Computed values

Within r²SCAN, CoIrLa₂O₆(001) [#14] (top layer La₂O₂, then 2 O) is found to have a workfunction of 2.34 eV. Within r²SCAN with HSE06 band edges, a Sn-on-S antisite (Sn_S) in S₃SnSr [#62] (site 4c at 0.47 0.25 0.1) (remark: further charges may be stable) is found to have a number of unpaired electrons per defect of charge +4 of 0.00, a number of unpaired electrons per defect of charge +2 of 0.00, a number of unpaired electrons per defect of charge +1 of 1, a number of unpaired electrons per defect of charge -1 of 1 and a number of unpaired electrons per defect of charge -2 of 0.00. Within r²SCAN, As₂₆Ga₂₇N(101̄) [#1] (top layer Ga₉As₈N, then Ga, from the bulk band edges) is found to have an E_vac − E_VBM of 5.05 eV. A substitutional Cu impurity at the Ga site next to a substitutional Se impurity at the As site (Cu_Ga–Se_As) in ZB AsGa was studied in HSE06, where its pairing energy (EF at the VBM, isolated defects minus complex) equals 0.47 eV, its pairing energy (EF at midgap, isolated defects minus complex) equals 0.90 eV, its pairing energy (EF at the CBM, isolated defects minus complex) equals 0.90 eV and its pairing energy (neutral pair from neutral constituents, isolated defects minus complex) equals 1.81 eV.